r²SCAN run on Bi2 Nb4 Ni1 (space group I4/mcm, No. 140) finished: G-modulus = 56 GPa, Young's modulus = 145 GPa
r2SCAN+rVV10 run on Cu2 Te3 Ti1 (space group C2/m, No. 12) finished: G-modulus = 30 GPa, Young's modulus = 75 GPa
HSEsol run on Pb15BiTe16 (space group Im-3m) finished: mean atomic volume = 33.3 Å3/atom
r2SCAN+rVV10 run on CrTaSe5 (space group P21/m) finished: barrier height for layer gliding = 5.30 meV/Å², barrier height for layer gliding (at the higher-barrier gap where there are two) = 5.30 meV/Å²
r²SCAN run on Ag2CdIn (space group Pmm2) finished: ΔE_f = -0.05 eV atom⁻¹
HSE run on Ge1 Pb4 Te5 (space group R-3m, No. 166) finished: computed energy gap = 0.97 eV
r²SCAN run on Be1 Ru2 Ta1 (space group Fm-3m, No. 225), point defect V_Ta^× finished: change in net magnetic moment per vacancy = 0.00 μB
r²SCAN run on Ca1 Ga2 Ni3 (space group P6/mmm, No. 191) finished: crystal density = 6.65 g cm⁻³, cohesive energy (E_coh) = 4.06 eV atom⁻¹, D(E_F) = 0.36 per eV per atom
r²SCAN run on Al1 H1 O5 S1 (space group C2/c, No. 15) finished: electronic part of the relative permittivity at the r²SCAN level = 2.59
r²SCAN run on N1 Nb3 (space group Pnma, No. 62), dilute Cl dopant finished: solution energy of Cl on the N site = 1.15 eV, solution energy of Cl on the N site at saturation = 3.36 eV, Cl_N defect relaxation volume ΔV_rel = 10.2 Å^3
r²SCAN run on Li2 N2 Sn1 (space group P-3m1, No. 164), point defect V_N^× finished: change in net magnetic moment per vacancy = 1 μB
r²SCAN run on Sr2Ni9Sb (space group Cmmm) finished: crystal density = 7.62 g cm⁻³, energy above the convex hull of competing phases = 202 meV per atom, cohesive energy (E_coh) = 4.07 eV atom⁻¹, D(E_F) = 0.75 per eV per atom